- Ir<sub>3</sub>Rh<sub>2</sub> in I4/mmm: r2SCAN+SOC DOS near E<sub>F</sub> (about ±0.2 eV) 1.027 states/eV per atom
- CdS<sub>4</sub>Zn<sub>3</sub> in R3m, (11-20) surface plane, 9.6 Å film: HSE06 conduction band minimum below the vacuum level 3.5 eV
- As<sub>2</sub>BaMn<sub>2</sub>O in P4/mmm, neutral H interstitial (H<sub>i</sub>), 24-atom cell: HSE06 DOS near E<sub>F</sub> (about ±0.4 eV) 0.288 states/eV per atom, DOS spin polarization near E<sub>F</sub> 9.02 %, net magnetic moment of the simulation cell (spin only) 0.323 μ_B, largest on-site spin moment 3.862 μ_B
- Cd<sub>2</sub>MgO<sub>6</sub>Sn<sub>3</sub> in P1, In on the Cd site (In<sub>Cd</sub>) (site 1 of 2), 1 in 4: r2SCAN+D3(BJ) theoretical largest eigenvalue gap in the neighborhood of the Fermi level 1.647 eV, theoretical HOMO-LUMO energy gap ΔE<sub>HL</sub> 0.000 eV